| formula | space group | system | method | remark | result |
|---|---|---|---|---|---|
| Nb4Co3IrPb4 | P-43m | - | HISS | - | average electron effective mass 0.59 m_e |
| 4H-SnS2 | P63mc | Y substituting for Sn, 1 in 8 | rev-vdW-DF2 | doubtful: it includes the strain energy of another functional's geometry | substitution energy -2.45 eV |
| BaLa2S4 | I-42d | Cl substituting for S, 1 in 16 | HSE06 | doubtful: it includes the strain energy of another functional's geometry | substitution energy 0.82 eV |
| Fr2PdH6 | Fm-3m, cubic | H_i[0] center, 36-atom cell | HISS | - | theoretical width of the largest electronic gap close to EF 3.519 eV; theoretical HOMO-LUMO gap 3.519 eV; total spin magnetic moment of the cell 1 μ_B |
| NaGeP | P63mc | (11-20) surface, 7.2 Å film | HSE06 | - | mean NN distance 2.514 angstrom; film thickness measured between the outermost atomic centers 5.666 angstrom; smallest interatomic separation 2.290 angstrom |
| La2Sb (0 0 1) surface | P4/nmm, tetragonal | 9.0 Å film | r²SCAN | - | workfunction 2.02 eV |
| CoPdNi (0 0 1) surface | C2/m, monoclinic | 10.1 Å film | r2SCAN+rVV10 | doubtful: it includes the strain energy of another functional's geometry | surface energy per unit area 2.24 J/m^2 |
| Ta2WTe4S2 | Cm, monoclinic | - | rev-vdW-DF2 | - | density of electronic states g(E) within roughly 0.4 eV on either side of the Fermi level 0.315 states/eV per atom |